Computed values

Compound	Case	Theory	Remark	Result
α-cristobalite SiO2(101) with a surface NH2 density of 4.9 nm⁻²	bis(cyclopentadienyl)ruthenium adsorbed, supercell area of 1.63 nm²	transition-state theory on ωB97M-V//r²SCAN+rVV10	not checked against measurements; the slab has a lower form; the surface is metastable, as it has a lower form	Arrhenius activation energy for molecular desorption (250 °C) 0.74 eV; common logarithm of k_des in s⁻¹ for the molecularly adsorbed species leaving intact at 150 °C 7.5; common logarithm of k_des in s⁻¹ for the molecularly adsorbed species leaving intact at 250 °C 9.3; common logarithm of k_des in s⁻¹ for the molecularly adsorbed species leaving intact at 350 °C 10.4; common logarithm of k_des in s⁻¹ for the molecularly adsorbed species leaving intact at 450 °C 11.2
Ru(0001), with a quarter layer of O in hcp hollows (2×2)	tricarbonyl(trimethylenemethane)ruthenium adsorbed on a full inhibitor layer of (dimethylamino)trimethylsilane (bound by SiMe3(NMe2) → SiC3H9* + C2H6N*; 1.1 per nm²), 1.76 nm² cell, gas at 10 Pa	transition-state theory on r²SCAN+rVV10	not checked against measurements; the inhibitors move aside, over an unknown barrier; with estimated vibrations	log10(equilibrium coverage) of the molecularly adsorbed species at 250 °C, as a fraction of sites and with reactions neglected 0.0
clean (111) surface of copper	reaction [C3H7O]* + Hf(NMe2)4 → NMe2* + [C3H7O]Hf(NMe2)3 (Hf(NMe2)4 = tetrakis(dimethylamido)hafnium) at a full inhibitor layer of isopropanol (bound by iPrOH → C3H7O* + ½ H2; 3.4 per nm²), less one molecule per cell,, supercell area of 1.48 nm²	r²SCAN+rVV10	not checked against measurements	ΔEr for forming the adsorbed products from the non-interacting reactants -0.99 eV; reaction energy to the fully separated products, referenced to the separated reactants 0.14 eV
amorphous Al2O3 with 7.2 OH per nm²	reaction [C6H6N]* + GaCl3 → Cl* + [C6H6N]GaCl2 at a full inhibitor layer of aniline (bound by aniline + OH* → C6H6N* + H2O; 4.5 per nm²), 1.11 nm² cell, gas at 10 Pa	transition-state theory on ωB97M-V//r²SCAN+rVV10	not checked against measurements; an unconfirmed saddle; one patch of a glass that a learned potential made; the slab has a lower form; with estimated vibrations	base-10 logarithm of the per-site net rate in s⁻¹ at 150 °C, assuming no competing reactions -13.7; base-10 logarithm of the per-site net rate in s⁻¹ at 250 °C, assuming no competing reactions -11.5; base-10 logarithm of the per-site net rate in s⁻¹ at 350 °C, assuming no competing reactions -10.0
TiN(111) with the next layer's N sites all occupied by O, H on one in three O, and the product of MoO2Br2 reacting at O-H* to give O-MoO2Br* and HBr	H2 adsorbed, supercell area of 0.93 nm²	transition-state theory on r²SCAN+rVV10	not checked against measurements; the reference surface relaxed to a lower form	log10 of the prefactor of molecular desorption in s⁻¹ at 250 °C 12.0; common logarithm of k_des in s⁻¹ for the molecularly adsorbed species leaving intact at 150 °C 12.2; common logarithm of k_des in s⁻¹ for the molecularly adsorbed species leaving intact at 250 °C 12.2; common logarithm of k_des in s⁻¹ for the molecularly adsorbed species leaving intact at 350 °C 12.1; common logarithm of k_des in s⁻¹ for the molecularly adsorbed species leaving intact at 450 °C 12.1
amorphous HfO2 surface bearing 6.7 OH groups per nm²	tetrakis(dimethylamido)hafnium adsorbed on a full inhibitor layer of butanoic acid (bound by nPrCOOH + OH* → C4H7O2* + H2O; 5.0 per nm²), supercell area of 1.19 nm²	HSE06-D3(BJ)//r²SCAN+rVV10	not checked against measurements; one patch of a glass that a learned potential made	adsorption energy of the intact molecule, negative when bound -0.72 eV
clean (110) surface of tungsten	reaction MoO2Cl2 → MoO2Cl2* (between the inhibitors) at a full inhibitor layer of butanethiol (bound by BuSH → C4H9S* + ½ H2; 6.1 per nm²), less one molecule per cell,, supercell area of 1.48 nm²	r²SCAN+rVV10	not checked against measurements; the inhibitors move aside, over an unknown barrier; the reference layer relaxed to a lower form; the top may be a constrained point on the way into the layer	ΔETS (vs. separated reactants) -0.95 eV
bare Rh(111)	reaction SiMe3(NMe2) → SiMe3* + NMe2* (SiMe3(NMe2) = (dimethylamino)trimethylsilane), 0.99 nm² cell, gas at 10 Pa	transition-state theory on optB88-vdW//r²SCAN+rVV10	r2SCAN+rVV10 missed its lab check on sticking probabilities; crowded by its periodic images; from a constrained structure, not a true saddle; its electronic state is in doubt; r2SCAN+rVV10's magnetism here may be an artefact; the product can fall back, so it assumes a further step that takes 1 s; with estimated vibrations	base-10 logarithm of the per-site net rate in s⁻¹ at 150 °C, assuming no competing reactions 3.9; base-10 logarithm of the per-site net rate in s⁻¹ at 250 °C, assuming no competing reactions 0.9; base-10 logarithm of the per-site net rate in s⁻¹ at 350 °C, assuming no competing reactions -1.4; base-10 logarithm of the per-site net rate in s⁻¹ at 450 °C, assuming no competing reactions -3.1
hydrogen-terminated silicon (110) surface with one H atom on each topmost Si	reaction Si-H* + MoOCl4 → Si-MoOCl3* + HCl, supercell area of 1.25 nm²	r²SCAN+rVV10	this method missed its lab check on barriers; a lower path may exist; a spin crossing wasn't calculated; an electron probably moves on adsorption; its electronic state is in doubt	reaction barrier from the adsorbed state 1.32 eV
disordered RuO2 layer on Ru(0001), with 3.8 OH per nm² (a model of ruthenium's native oxide)	reaction [C4H9S]* + HfCl4 → Cl* + [C4H9S]HfCl3 at a full inhibitor layer of butanethiol (bound by BuSH + OH* → C4H9S* + H2O; 3.8 per nm²), 1.57 nm² cell	optB88-vdW//r²SCAN+rVV10	not checked against measurements; from a constrained structure, not a true saddle; its electronic state is in doubt; one patch of a glass that a learned potential made	ΔETS (vs. separated reactants) -0.13 eV; reaction barrier from the adsorbed state 1.17 eV
clean (110) surface of molybdenum	reaction MoO2Cl2 → MoO2Cl* + Cl* at a full inhibitor layer of iodoethane (bound by EtI → C2H5* + I*; 2.6 per nm²), supercell area of 1.54 nm²	rev-vdW-DF2//r²SCAN+rVV10	not checked against measurements; the inhibitors move aside, over an unknown barrier	ΔEr for forming the adsorbed products from the non-interacting reactants -2.98 eV